With DFT (PBEsol), we obtain for L21 ScNi$_2$Al a mean atomic volume of 13 Å³ per atom.